Simulation summary

| Formula | Space group | System | Functional | Result |
|---|---|---|---|---|
| Na2PdI6 | R-3 | - | PET-MAD-S 1.6+D3(BJ) (machine-learned potential) | volume per atom 33.7 Å^3/atom |
| L12 Pd3Ti | - | +1.2% biaxial strain parallel to (111) | HSE06 | E_strain 5.025 meV atom⁻¹; average in-plane stress (tensile positive) 4.391 GPa |